Q: What does GGA-PBEsol give for silver metaborate in C2/m, No. 12?
A: The lowest zone-center optical phonon frequency (negative if imaginary) is 91.50 cm-1, the ε_∞ (isotropic average) is 3.817 and the long-wavelength refractive index n_∞ averaged over polarisation directions is 1.954.

Q: What does GGA-PBEsol give for PbSrBr4 in P4/mmm, No. 123?
A: The c44 is 5.80 GPa, the highest Γ-point phonon frequency of the simulation cell is 130.8 cm-1, the polycrystalline Poisson's ratio ν (Hill average) is 0.359, the longitudinal wave speed c_L in a polycrystal is 3.036 km s⁻¹, the transverse wave speed c_T in a polycrystalline solid is 1.425 km s⁻¹ and the Θ_D (elastic) is 150.0 K.

Q: What does PET-OMAD-S (machine-learned potential) give for Al2Ag2STeSe2 in C2, No. 5 (-0.5% biaxial strain in the (001) plane)?
A: The strain energy is 0.287 meV/atom and the half-trace of the in-plane stress tensor (compression negative) is -0.369 GPa.

Q: What does r2SCAN+rVV10 give for Pt2Te2ClF3 in P1 (remark: without LO-TO splitting)?
A: The maximum zone-center phonon frequency (no LO-TO splitting) is 427 cm-1.

Task: estimate the r²SCAN result for AlGaK2O4 in I-4, No. 82.
Answer: computed energy band gap 4.48 eV

Q: What does HSE give for LiAg2Si in Fm-3m?
A: The mean atomic volume is 15.3 A^3/atom.

Q: What does GGA-PBEsol give for Cd3ZnTe4 in Pm?
A: The bulk elastic modulus is 43 GPa.

Q: What does r²SCAN give for Pd2W in Immm, No. 71?
A: The lowest zone-center optical phonon frequency (negative if imaginary) is 116.4 cm-1.

Task: estimate the GGA-PBEsol result for Zn4BeSe2Te3 in Cm, No. 8 (at 3 GPa) (remark: without LO-TO splitting).
Answer: maximum zone-center phonon frequency (no LO-TO splitting) 512 cm-1

Task: estimate the GGA-PBEsol result for SrCuSn in P63/mmc (on the lattice of SrCuGe) (remark: doubtful: two programs disagree under PBEsol).
Answer: c-axis resistivity–mean free path product 64.17 10⁻¹⁶ Ω m²

Q: What does PET-OMAD-S (machine-learned potential) give for AlTlZnSe3Te in P1, No. 1?
A: The E_f is -0.47 eV/atom.

Task: estimate the optB88-vdW result for InAl2N3 in P-3m1 (+0.8% uniaxial strain along [11-20]).
Answer: strain energy 0.663 meV/atom and uniaxial tensile stress (negative in compression) 2.803 GPa